Computed values

According to optB88-vdW//rev-vdW-DF2, the reaction chd* → cyclo[CH₂CHCHCHCHCH]* + H* on Ru(0001) precovered with 2.9 PF₃ per nm² (1.02 nm² cell, chd: 1,3-cyclohexadiene) (remark: the same calculation in rev-vdW-DF2 missed its lab check on clean surfaces' barriers; any barrier to entering the layer is left out) has an energy of the transition state relative to the gas-phase reactant of -2.18 eV.
At the rev-vdW-DF2 level, CH₃CH₂OH* decomposition to CH₃CHOH* and H* on the (111) face of rhodium carrying 1.9 acetylacetonate groups per square nanometer (1.57 nm² cell, acac: acetylacetonate) (remark: this method missed its lab check on clean surfaces' barriers; any barrier to entering the layer is left out) shows an energy of the transition state relative to the gas-phase reactant of -0.08 eV.
According to rev-vdW-DF2, HCOOH* dissociating to HCO* + OH* on Ir(211) carrying 1.6 preadsorbed (Cp) per square nanometre (1.82 nm² surface supercell) (remark: this method missed its lab check on clean surfaces' barriers; any barrier to entering the layer is left out) has an energy of the transition state relative to the gas-phase reactant of -0.64 eV.
According to r²SCAN+rVV10//rev-vdW-DF2, MoOCl₃* → MoOCl₂* + Cl* on Mo(110) precovered with 10.7 H/nm² (1.12 nm² surface supercell) (remark: the same calculation in rev-vdW-DF2 missed its lab check on clean surfaces' barriers; the barrier may be too low, as DFT didn't follow the whole path) has an energy of the transition state relative to the gas-phase reactant of -4.40 eV and an energy of the transition state less that on the clean surface, both relative to the gas of 1.17 eV.